Computed values

* FeKSe2 (space group C2/c): r2SCAN largest local spin magnetic moment μ_spin 3.178 μB; vs experimental value: ordered moment 3 μB (for Fe, moment perpendicular to chain)
* NiFe2 (space group Fm-3m): PBEsol cell volume per atom 13.1 A^3/atom